* amorphous mixed oxide of indium, gallium and zinc in the atomic proportions 2:2:1, In atom (bonded to 5 O at 2.06 to 2.31 Å), defect-free, quenched sample 1: HSE06 on r2SCAN geometries (remark: such values missed their lab check, which had only other elements; a learned potential made the glass; the sign means little, as η is near 1) ¹¹⁵In quadrupolar coupling constant C_Q -96 MHz
* clean Cu(111), reaction Hf(OiPr)4 → C12H27HfO4* + H* (by C-H scission; Hf(OiPr)4 = tetraisopropoxohafnium) at a full inhibitor layer of butanethiol (bound by BuSH → C4H9S* + ½ H2; 6.1 per nm²), less one molecule per cell,, 1.48 nm² cell, gas at 10 Pa: transition-state theory on optB88-vdW//r2SCAN+rVV10 (remark: not checked against measurements; a surface atom is drawn up, over an unknown barrier; an unconfirmed saddle; with estimated vibrations) log10 of the back-reaction rate constant in s⁻¹ at 250 °C 8.0
* aqueous conversion of C3H3O4⁻ (singlet, closed by a hydrogen bond from an acidic OH to another of its oxygens, protonated at carboxyl O) to C3H3O4⁻ (singlet, protonated at carboxyl O), ligand, in any protonation state: malonate: ωB97M-V/SMD//B3LYP-D4 with 12 explicit outer waters and a learned potential's vibrations (remark: not checked against measurements; unsure by about 10 kJ/mol; a structure keeps a stray imaginary mode) standard Gibbs energy change at 25 °C 4.0 kJ mol⁻¹
* amorphous In-Zn oxide (In:Zn = 1:1), H atom (neighbours Zn at 1.67 Å (which has 3 O), In at 1.84 Å (4 O); nearest O at 2.73 and 2.84 Å) at interstitial H (charge -1; as H on metal; nearest metals Zn at 1.7 Å, In at 1.8 Å, In at 3.1 Å, Zn at 3.1 Å and In at 3.3 Å): LAK on r2SCAN geometries (remark: such values missed their lab check, which had only other elements; a learned potential made the glass; usually not the lowest form at this charge; includes a lasting rearrangement of the glass) ²H quadrupolar coupling constant (C_Q) 0.085 MHz, electric field gradient asymmetry parameter 0.14
* interstitial H near the interface of amorphous Al2O3 on β-Ga2O3(-201), 5.3 Å into the amorphous Al2O3 from interface 1, bonded to 1 O at charge +1, bonded to 2 Al at charge -1, Fermi level at the VBM of β-Ga2O3, against H2 molecules: HSE06 (remark: one site in one model; not checked against measurements) defect formation energy in charge state +1 -4.05 eV, defect formation energy in charge state 0 2.58 eV, defect formation energy in charge state -1 5.03 eV
* splitting of the silicon model compound SiH₂(OH)-SiF₃ at the Si-Si bond by the F⁻ anion in water, 3 further explicit waters, etchant at 1 mol/L, associative path: ωB97M-V/C-PCM//B3LYP-D4 (remark: this method missed its lab check) maximum Gibbs energy rise from the reactants or any minimum to a later transition state at 25 °C 23.6 kJ mol⁻¹, decadic logarithm of the Eyring–Polanyi rate per bond in s⁻¹ at 25 °C with etchant at 1 mol dm⁻³ 8.7
* polar orthorhombic (Pca21) HfO2 with Lu on 6.25% of the cation sites and Nb on 6.25% of the cation sites, stress-free, one quasi-random Hf28Lu2Nb2O64 cell, uniform polarization reversal with oxygen crossing the cation planes, through Pbcm: LDA (remark: the same calculation in r2SCAN+rVV10 missed its lab check; real films switch at far lower fields) intrinsic coercive field for forward switching, from the steepest slope of the energy path 18.2 MV/cm, intrinsic coercive field for backward switching, from the steepest slope of the energy path 18.2 MV/cm
* GaN, Mo_Ga defect: HSE06 (remark: less sure for a partly filled d or f shell; the host's gap may be too narrow) charge-state transition level (2+/3+) referenced to the VBM 0.86 eV, charge-state transition level (2+/3+) under the CBM 2.36 eV, charge-state transition level (1+/2+) referenced to the VBM 1.26 eV, charge-state transition level (1+/2+) under the CBM 1.95 eV
* CH₃NCH₂* → CH₂NCH₂* + H* on N/Ti-terminated TiN(100): RPBE//rev-vdW-DF2 barrier height from the adsorbed reactant to the transition state 1.12 eV, apparent activation barrier, referenced to the gas-phase reactant 0.84 eV
* CH₃CH/Ir(211) adsorption system: rev-vdW-DF2 (remark: this method missed its lab check) E_f (vs. CH₄(g), H₂(g)) 0.53 eV
* bare silicon (001) surface with a 2×1 reconstruction, band of the bend of SiH bonded to C and two Si (mixed with the skeletal bend at C bonded to four Si; C-Si stretch of SiH2 bonded to C and Si; the highest in wavenumber of 3 such; one mode per cell) at the reacting site after the step Si2H6(g) → Si2H5* + H* (at the two atoms of one dimer (bare Si and bare C)), 2.4 nm² cell: PBEsol (remark: not checked against measurements; the product may have lower forms; rough, from few k-points) in-plane IR intensity per cell (x + y) 10 km/mol
* gas-phase reaction Hf(CH3O)(MeCp)2(CH3) + cyclo[CH2SiH2CH2SiH2] → Hf(CH2SiH2CH2SiH2CH3)(CH3O)(MeCp)2, second reactant: a molecular model of a carbosilane ring of two Si; surface modeled: a low-k organosilicate: r2SCAN-D4//ωB97X-D3(BJ) (remark: not checked against measurements) enthalpy change of the reaction at 298 K -106.3 kJ mol⁻¹
* amorphous mixed oxide of indium, gallium and zinc in the atomic proportions 4:2:3, In atom (bonded to 6 O at 2.10 to 2.36 Å), defect-free, quenched sample 4: r2SCAN with semicore states (remark: such values missed their lab check, which had only other elements; a learned potential made the glass) ¹¹⁵In quadrupolar coupling constant C_Q 235 MHz
* gaseous SnH, name: tin monohydride: CCSD(T)//ωB97X-D3(BJ) (remark: not checked against measurements) ionisation energy (vertical) 7.30 eV, adiabatic ionization potential 7.30 eV, electron affinity (vertical) 1.15 eV, adiabatic electron affinity (AEA) 1.17 eV, vertical detachment energy of the anion 1.16 eV
* free-standing (100) film of 4 cation layers cut from body-centred tetragonal (P42/mnm) ZnO, indexed on a 5.5 × 5.5 × 3.3 Å cell, bare: LDA on r2SCAN+rVV10 geometries (remark: not checked against measurements) specific surface energy (mean of both faces) 0.8 J/m^2, ΔE vs. bulk WZ (P63mc) 289.8 meV per cation, energy of the crystal that it was cut from relative to the bulk wurtzite (P63mc) phase 73.0 meV per cation, vacuum-level difference ΔE_vac between the two sides (absolute value) 0.01 eV
* amorphous mixed oxide of indium, gallium and zinc in the atomic proportions 2:3:1, O atom (neighbours Ga at 1.90 Å (which has 5 O), Ga at 1.94 Å (5 O), Ga at 1.98 Å (5 O), Zn at 2.15 Å (5 O); 2.46 Å from the defect) at interstitial H (charge 0; as H on metal; nearest metals Zn at 1.8 Å, Ga at 2.6 Å, Ga at 2.7 Å, Ga at 2.9 Å and Zn at 3.1 Å): LAK on r2SCAN geometries (remark: a learned potential made the glass; this form is never the stable one in HSE06) ¹⁷O isotropic hyperfine coupling constant -40.9 MHz, principal ¹⁷O HFCC (smallest in magnitude) -27.0 MHz, ¹⁷O HFC tensor principal value of intermediate magnitude -27.2 MHz, largest-magnitude principal component of the oxygen-17 hyperfine interaction -68.4 MHz
* a free-standing (-111) film of 5 cation layers cut from monoclinic (P21/c) ZrO2, in-plane lattice relaxed, with areas as cut, bare: r2SCAN+rVV10 (remark: not checked against measurements) specific surface energy (mean of both faces) 1.3 J/m^2, total energy relative to the bulk m-phase (P21/c) 369.3 meV per cation, vacuum-level difference ΔE_vac between the two sides (absolute value) 0.00 eV
* clean Rh(111), surface Rh atom (bonded to 9 Rh, and to Cl and Ti of the adsorbate; 0.1 Å above the adsorbate-free surface's top heavy atom; one of 2 alike) beside the adsorbed product of the step TiCl4 → TiCl3* + Cl*, coverage 1.01 per nm²: r2SCAN on r2SCAN+rVV10 geometries (remark: the product may have lower forms) ground-state partial charge on Rh from Bader analysis 0.01 e, Bader charge of Rh with the core hole (hole charge included) -0.10 e
* amorphous InGaZnO4 with 6.9 OH per nm², In atom (bonded to 3 Cl, and to 2 O of the surface) of intact adsorbed InCl3, coverage 0.86 per nm²: PBEsol ΔSCF on r2SCAN+rVV10 geometries (remark: not checked against measurements; one small patch, and a learned potential made the glass; the surface is metastable, as it has a lower form; partly dissociated, with a bond stretched by over 18%; a bond of the surface opens) In 3d5/2 binding energy shift relative to In bonded to 3 Cl in gas-phase InCl₃ -3.04 eV
* fluorinated β-Ga₂O₃(010), θ(F) = 11.6 nm⁻², reaction Ga* + PEt3(g) → Ga(PEt3)* at a top Ga atom (originally bonded to 3 F and 2 O), 1.37 nm² cell: RPBE//r2SCAN+rVV10 (remark: not checked against measurements; the surface is metastable, as it has a lower form) reaction energy of the ligand's uptake -1.06 eV
* the gas-phase reaction Co(CO)2(NO)(py) → Co(CO)2(NO) + pyridine, py: pyridine: a collision-limit estimate on ωB97M-V//PBE0-D3(BJ) (remark: not checked against measurements; spin-contaminated) log₁₀ of the upper-bound high-pressure-limit rate coefficient in s⁻¹ at 200 °C 7.5, log₁₀ of the upper-bound high-pressure-limit rate coefficient in s⁻¹ at 300 °C 9.5, log₁₀ of the upper-bound high-pressure-limit rate coefficient in s⁻¹ at 400 °C 10.9
* the gas-phase dissociative electron attachment e⁻ + BHCl → BCl + H⁻: ωB97M-V//ωB97X-D3(BJ) (remark: not checked against measurements) thermochemical onset at 0 K 1.84 eV
* In–P bond oxidation in In(OH)₂(H₂O)-PH₂ (InP cluster model) by aqueous Br₂, 3 further explicit waters, etchant at 1 mol/L: ωB97M-V/SMD//B3LYP-D4 (remark: this method missed its lab check; includes the metal's uptake of water; the metal may hold too few waters) relative electronic energy of the pre-reactive complex (separated reactants set to zero) -63.0 kJ mol⁻¹, electronic energy of the product complex relative to the isolated reactants -376.8 kJ mol⁻¹
* zircon-type HfSiO₄, V_Si defect, charge -3, spin 1/2, about Cs symmetry, nucleus: O with 2 Hf at 2.05 to 2.13 Å and 1 O at 2.22 Å, with the most spin: PBEsol on HSE06 geometries (remark: this charge is never the stable one) isotropic hyperfine interaction with the oxygen-17 nucleus -48.4 MHz, b(¹⁷O) in A∥ = a + 2b -110 MHz, C_Q(¹⁷O) -11.6 MHz, Voronoi atomic spin population ρ 0.736 electrons
* β-Si3N4(0001) with 6.0 OH and 6.0 NH per nm², carrying the product of O-H* + MoO2(acac)2 → O-MoO2(acac)* + Hacac, reaction MoO2(acac)* + H2 → MoHO(OH)(acac)*, 1.50 nm² cell: optB88-vdW//r2SCAN+rVV10 (remark: not checked against measurements; the slab has a lower form) reaction barrier from the adsorbed state 1.54 eV, transition-state energy relative to the separated reactants 1.49 eV, reaction energy to the adsorbed products, relative to the separated reactants 0.39 eV
* amorphous Al₂O₃ with an amorphous ZrO₂ overlayer, model's 2 Zr atoms bonded to five O in the amorphous ZrO2 in a stack: PBEsol on HSE06 geometries (remark: atoms' shifts narrowly missed their lab check; one small model of the interface) site-averaged Zr 3d XPS binding energy shift from the mean peak position inside the amorphous ZrO₂ (initial-state approximation) -0.29 eV, minimum Zr 3d binding-energy shift in the initial-state approximation, referenced to the mean line inside the amorphous ZrO₂ layer -0.33 eV, maximum Zr 3d binding-energy shift in the initial-state approximation, referenced to the mean in the amorphous ZrO₂ interior -0.24 eV
* electron-attachment-induced fragmentation of vapor-phase SiOClBr into SiClBr⁻ and neutral O: r2SCAN-D4//ωB97X-D3(BJ) (remark: not checked against measurements) thermochemical onset at 0 K 4.14 eV
* H diffusion into the Co/Si-terminated CoSi(100) surface, the most weakly bound atom of an adsorbed layer of 10.3 H atoms/nm² (8 per cell), with the others left on the surface, from its most stable site on the surface to that up to 2.15 Å deep: rev-vdW-DF2 (remark: not checked against measurements; metastable, as a structure with two adatoms bonded lies lower; rough, as the saddle is mainly a motion of other atoms) ZPE correction to the activation energy -0.03 eV, pre-exponential factor at 300 °C 5.2e+12 s⁻¹
* amorphous mixed oxide of indium, gallium and zinc in the atomic proportions 2:1:3, O atom (of a hydroxyl; neighbours Zn at 1.89 Å (which has 4 O), Zn at 2.04 Å (5 O), In at 2.30 Å (6 O); H at 0.970 Å; 0.97 Å from the defect) at interstitial H (charge +1; as a hydroxyl; nearest metals Zn at 2.3 Å, Zn at 2.4 Å, Ga at 2.5 Å, In at 2.9 Å and In at 2.9 Å): r²SCAN (remark: such values missed their lab check; a learned potential made the glass) nuclear quadrupole coupling constant C_Q of ¹⁷O -6.22 MHz, electric field gradient asymmetry parameter 0.39
* hydroxylated α-cristobalite SiO₂(101) (4.9 OH/nm², single silanols), etch step (*O)3SiCl + Cl2(g) → (*O)2SiCl2 + *OCl (Cl2 breaking the Si-O back bond), 1.63 nm² cell: rev-vdW-DF2//r2SCAN+rVV10 (remark: not checked against measurements) energy change on adsorption of the intact reactant (negative if bound) -0.36 eV, product energy relative to the separated reactants 1.97 eV, ΔE_rxn (separated reactants → product, best site found) 1.90 eV
* amorphous SiBCN with 8% H (modelled as Si28B24N54C8H10), one Ne atom, at one cell's bottleneck, in a ring of 6 Si, 3 B, 2 C and 7 N atoms, centred 1.53 Å from the nearest atom of the undisturbed glass, closest contact Ne to H 1.89 Å, at the transition state: r2SCAN+rVV10 (remark: the glass is a bond-switching model) maximum guest harmonic frequency in the frozen-host approximation 280 cm^-1, harmonic wavenumber ν̃ of the 2nd highest guest mode in a rigid glass matrix 110 cm^-1
* silicon-alloyed rutile TiO₂ containing 1 Si in place of Ti per 8 formula units, (101) film clamped to the lattice of MoO2, space group P1, the ideal rutile cell's axes: r2SCAN+rVV10 (remark: not checked against measurements) unit cell parameter a 4.646 Å, cell parameter along the b axis 4.848 Å, c 2.880 Å, volume per f.u. 32.40 Å3, greatest deviation of any interaxial angle from 90° 2.8 degrees